Calculated properties

1. TaPt6Ga [P4/mmm]: r²SCAN lattice parameter a 3.950 Å, unit cell dimension c 7.858 Å